DFT results

PBEsol predicts that H4MnO2Br2 (C2/m) (+1% uniaxial strain along [010]) (remark: not the ground state) has a maximum site-projected spin moment of 4.435 Bohr magnetons, an energy relative to the unstrained structure of 0.049 meV per atom and a tension-positive uniaxial stress of 0.211 GPa. PBE predicts that KScSTe (R3m, #160) has an E_form of -1.5 eV atom⁻¹. PBE predicts that GaAl2BBi4 (P3m1, #156) has a ρ of 6.668 g/cm³, a mean nearest-neighbour (NN) spacing of 2.641 Å, an a-axis length of 4.376 Å, a c lattice constant of 14.57 Å and a d_avg (Bi site to first-shell neighbours) of 2.693 Å. PBE predicts that Si4C3Ge (Amm2) has an electronic DOS in a window of about ±0.2 eV centered on the Fermi energy of 0.104 states/eV per atom. PBE gives HgZn7Se4S4 (Pm) an a-axis length of 6.928 Å, a b of 3.992 Å, a c lattice constant of 13.11 Å, a ρ of 5.048 g/cm³, a mean nearest-neighbour (NN) spacing of 2.407 Å and a lattice angle β of the conventional cell of 90.16 deg. PBEsol predicts that Pb2ZrTiO6 (I4mm) (-2% biaxial strain in the (001) plane) has an a-axis length of 5.548 Å, a c lattice constant of 8.655 Å, a ρ of 8.098 g/cm³, a mean nearest-neighbour (NN) spacing of 2.024 Å, a minimum first-shell distance around Zr of 1.915 Å and a longest Zr–neighbour distance in the first coordination sphere of 2.551 Å. PBEsol gives CoAgGe2 (Pmn2_1, #31) (under an applied pressure of 1.5 GPa) an electronic DOS in a window of about ±0.2 eV centered on the Fermi energy of 0.393 states/eV per atom. RPBE predicts that Mg3Zn3SSe5 (P3m1, #156) has a cell volume per atom of 26 A^3/atom. MACE-MPA-0 (machine-learned potential) predicts that Na2LiNbO4 (P-6m2, #187) (remark: without LO-TO splitting) has a maximum zone-center phonon frequency (no LO-TO splitting) of 799 1/cm. PET-OMAD-S (machine-learned potential) gives φ-AgIn2 (I4/mcm) (-0.8% biaxial strain in the (001) plane) an energy relative to the unstrained structure of 0.671 meV per atom and a mean in-plane stress σ∥ (positive = tensile) of -0.616 GPa. PBEsol gives HfZrN2 (C2/m) (+2.4% biaxial strain in the (010) plane, other dimensions held) a mean nearest-neighbour (NN) spacing of 2.272 Å, a minimum first-shell distance around Zr of 2.297 Å and a longest Zr–neighbour distance in the first coordination sphere of 2.348 Å. r2SCAN predicts that Pt2Ni6GeSi7 (Pm, #6) (-3% isotropic strain within the (001) plane) has an electronic DOS in a window of about ±0.4 eV centered on the Fermi energy of 0.316 states/eV per atom, an energy relative to the unstrained structure of 23.10 meV per atom and a mean in-plane stress σ∥ (positive = tensile) of -9.609 GPa.